BaTaO₃ (space group Pm3̄m) by PBEsol -> lattice constant a 4.073 Å, density 9.003 g/cm³, mean distance to the nearest neighbour 2.205 Å
MnAs (space group P6₃/mmc) by PBEsol -> lattice constant a 3.575 Å, lattice constant c 5.351 Å, density 7.283 g/cm³, mean distance to the nearest neighbour 2.459 Å; vs experiment: a = 3.722, c = 5.702 Å (NiAs type, 298 K), density = 6.18 g/cm³
ordered Rb₀.₅Li₀.₅BaCl₃ (space group P4/mmm), 3 GPa by PBE -> lattice constant a 5.758 Å, lattice constant c 11.54 Å, density 2.517 g/cm³, mean distance to the nearest neighbour 3.106 Å, mean distance from the Ba site to its 6 nearest neighbours 2.883 Å
Li2MnF6 (space group P-31c) by PBE -> lattice constant a 4.999 Å, lattice constant c 9.016 Å, density 3.111 g/cm³, mean distance to the nearest neighbour 1.890 Å, shortest distance from Mn to its first shell of neighbours 1.835 Å, longest distance from Mn to its first shell of neighbours 1.835 Å